{"compound": "AlIn3N3P", "space_group": "P3m1", "method": "RPA@r2SCAN", "E_f [eV per atom]": -0.3}
{"compound": "Ga3In2P3Se3", "space_group": "Pmm2", "method": "LDA", "V/N [Å³/atom]": 23}
{"compound": "Ta3Pd2", "space_group": "I4/mmm", "method": "r²SCAN", "a [Å]": 3.285, "lattice parameter c [Å]": 15.47, "volumetric mass density [g/cm3]": 15.04, "mean NN distance [Å]": 2.742, "minimum first-shell distance around Ta [Å]": 2.713, "longest Ta–neighbour distance in the first coordination sphere [Å]": 3.332}
{"compound": "AsIn", "space_group": "P42/mnm", "method": "HSE06", "calculated energy band gap [eV]": 0.6, "observed": "AsIn (phase not stated): band gap = 0.36 eV (typical value)"}
{"compound": "CdIn2O4", "space_group": "P-42m", "method": "B3LYP", "calculated energy band gap [eV]": 2.4}
{"compound": "In2Te", "space_group": "Cmcm", "system": "under biaxial strain of -1% in the (100) plane", "method": "HSE06", "calculated energy band gap [eV]": 0.0}
{"compound": "MgZnK2F6", "space_group": "Fm-3m", "method": "PET-MAD-S 1.6 (machine-learned potential)", "lowest zone-center optical phonon frequency (negative if imaginary) [1/cm]": 90.99}
{"compound": "HgSeTe4Zn4", "space_group": "Cm", "system": "under biaxial strain of -0.75% in the (001) plane", "method": "r²SCAN", "strain energy [meV atom⁻¹]": 0.694, "mean biaxial stress (tension positive) [GPa]": -0.523}
{"compound": "CdCu2SeSnTe3", "space_group": "Cm", "system": "uniaxially strained by +3% along [010]", "method": "r²SCAN", "lowest zone-center optical phonon frequency (negative if imaginary) [1/cm]": 44.81}
{"compound": "ZrGeO4", "space_group": "I41/a", "method": "PBEsol", "low-frequency dielectric constant": 19}
{"compound": "In3Ga3As2Bi4", "space_group": "Pmm2", "method": "PET-OMAD-S (machine-learned potential)", "V/N [Å³/atom]": 31}
{"compound": "zinc-blende GaN", "space_group": "F-43m", "method": "r²SCAN", "orientation-averaged phonon thermal conductivity at 300 K [W/(m·K)]": 210.3, "isotopically pure lattice thermal conductivity κ_pure at 300 K, averaged over x, y and z [W/(m·K)]": 299.2, "observed": "GaN (phase not stated): thermal conductivity = 2.1 W/(cm K) (298 K, high-quality single crystal)"}
{"compound": "CaNiSe2", "space_group": "Cmcm", "method": "HSE06", "remark": "doubtful", "calculated E_g^dir [eV]": 0.722}
{"compound": "HfMoN6Ti4", "space_group": "P4/mmm", "method": "HSE06", "mean density of states in a window of roughly ±0.4 eV centred on E_F [states/eV per atom]": 0.387}
{"compound": "GaAlNP", "space_group": "Cc", "method": "PET-OMat-S (machine-learned potential)", "θ_D from elastic constants [K]": 561.9}
{"compound": "Cd2AgAlTe4", "space_group": "I-42m", "method": "PET-OMAD-S (machine-learned potential)", "G_VRH [GPa]": 15.89, "modulus of elasticity (Hill average) [GPa]": 42.59, "c11 [GPa]": 58.24, "c12 [GPa]": 37.55, "c13 [GPa]": 37.71, "c33 [GPa]": 56.20}
{"compound": "LaP2Sc", "space_group": "P4/mmm", "system": "at the lattice parameters of LaYP2", "method": "HSE06", "mean density of states in a window of roughly ±0.2 eV centred on E_F [states/eV per atom]": 0.031}
{"compound": "CsKPdC2", "space_group": "P3m1", "method": "HSE06", "lowest zone-center optical phonon frequency (negative if imaginary) [1/cm]": 36.04}
{"compound": "AlCl7Se", "space_group": "P1", "method": "r2SCAN+D3(BJ)", "longest Se–neighbour distance in the first coordination sphere [Å]": 2.162}
{"compound": "ScAlPAs", "space_group": "P3m1", "method": "PBEsol", "low-frequency dielectric constant": 13}
{"compound": "Zr3Sc3Ru2Rh4", "space_group": "I4/mmm", "method": "r²SCAN", "E_f [eV per atom]": -0.9}
{"compound": "La5YO9", "space_group": "P31m", "method": "PBEsol", "calculated E_g^dir [eV]": 3.943}
{"compound": "AuInSc2", "space_group": "P4/mmm", "system": "external pressure of 0.5 GPa", "method": "r²SCAN", "mean density of states in a window of roughly ±0.2 eV centred on E_F [states/eV per atom]": 0.674}
{"compound": "In2S", "space_group": "Cmcm", "system": "under biaxial strain of -3% in the (001) plane", "method": "HSE06", "remark": "doubtful", "strain energy [meV atom⁻¹]": 19.08}